We ran DFT (r2SCAN) on Sm2OSeF2 (space group P63/m) (at 600 K) and found that its cutoff frequency for 50% of the phonon heat transport is 52 cm^-1 and its cutoff frequency for 90% of the phonon heat transport is 136 cm^-1.